Computed values

Q: What does HSE06 (partly with r2SCAN force constants) + T-matrix and Boltzmann transport give for O-site P (PO) in ZnO (zinc oxide) (charge -1, no free-carrier scattering, 1e20 defects/cm³, averaged over directions) (remark: the same calculation in r2SCAN missed its lab check on dopants that give free carriers; the defect's scattering is probably a little low; the change in the bonds probably reaches beyond the atoms calculated)?
A: The reduction in lattice thermal conductivity at 300 K is 31 % and the thermal resistivity increment ΔW (300 K) is 8.2 m K/kW.

Q: What does PBEsol (partly with r2SCAN force constants) + T-matrix and Boltzmann transport give for a Zn interstitial defect (Zn_i) in zinc-blende GeSi (No. 216) (ordered model, neutral, 1e20 defects/cm³) (remark: the same calculation in r2SCAN missed its lab check; from a small supercell, whose images affect the defect strongly; the real, disordered material conducts heat much less well)?
A: The reduction in lattice thermal conductivity at 300 K is 57 % and the thermal resistivity increment ΔW (300 K) is 12 m K/kW.

Task: estimate the HSE06 (partly with r2SCAN force constants) + T-matrix and Boltzmann transport result for a H interstitial defect (H_i) in Ge (germanium) (charge -1, no free-carrier scattering, 1e20 defects/cm³) (remark: the same calculation in r2SCAN missed its lab check on dopants that give free carriers; from a small supercell, whose images affect the defect strongly).
Answer: reduction in lattice thermal conductivity at 300 K 28 % and thermal resistivity increment ΔW (300 K) 5.9 m K/kW

Q: What does r2SCAN + T-matrix and Boltzmann transport give for H on N's site in β-Si3N4 (P63/m) (2c (on the threefold axis) N site, charge +2, no free-carrier scattering, 1e20 defects/cm³, averaged over directions) (remark: this method missed its lab check on dopants that give free carriers; the defect's scattering is probably a little low; this method makes the pure crystal's conductivity far too high; a defect's relative effect may be much too large; rough, as a distortion around the defect is nearly unstable)?
A: The reduction in lattice thermal conductivity at 300 K is 51 %.

Task: estimate the HSE06 (partly with r2SCAN force constants) + T-matrix and Boltzmann transport result for P-site Sb (SbP) in zinc-blende boron phosphide (No. 216) (neutral, 1e20 defects/cm³) (remark: the same calculation in r2SCAN missed its lab check).
Answer: reduction in lattice thermal conductivity at 300 K 69 % and thermal resistivity increment ΔW (300 K) 4.2 m K/kW

Q: What does HSE06 (partly with r2SCAN force constants) + T-matrix and Boltzmann transport give for Ti on Sn's site in rutile SnO2 (P42/mnm) (neutral, 1e20 defects/cm³, averaged over directions) (remark: the same calculation in r2SCAN missed its lab check)?
A: The reduction in lattice thermal conductivity at 300 K is 9.9 % and the thermal resistivity increment ΔW (300 K) is 2.3 m K/kW.

Task: estimate the HSE06 (partly with r2SCAN force constants) + T-matrix and Boltzmann transport result for O-site P (PO) in α-alumina (No. 167) (charge +5, P relaxed off the site, like an interstitial beside a vacancy, no free-carrier scattering, 1e20 defects/cm³, averaged over directions) (remark: the same calculation in r2SCAN missed its lab check on dopants that give free carriers; the defect's scattering is probably a little low).
Answer: reduction in lattice thermal conductivity at 300 K 39 % and thermal resistivity increment ΔW (300 K) 17 m K/kW

Q: What does HSE06 (partly with r2SCAN force constants) + T-matrix and Boltzmann transport give for In-site Li (LiIn) in bixbyite indium oxide (No. 206) (C2-symmetric In site, charge -2, no free-carrier scattering, 1e20 defects/cm³) (remark: the same calculation in r2SCAN missed its lab check on dopants that give free carriers; the defect's scattering is probably a little low; the change in the bonds probably reaches beyond the atoms calculated; rough, as an atom is too loosely held to be harmonic)?
A: The reduction in lattice thermal conductivity at 300 K is 21 % and the thermal resistivity increment ΔW (300 K) is 21 m K/kW.